TASK gives O vacancy in the vicinity of the a-In3GaZn2O8/a-HfO2 interface (2.5 Å into the amorphous In3GaZn2O8 from interface 1, at a site bonded to 3 In + 1 Zn) (remark: one site in one model; a metastable level in HSE06; the glass itself may hold the carrier; the same calculation in HSE06 missed its lab check) a defect level (+1/0) above E_V of a-In3GaZn2O8 of 1.41 eV.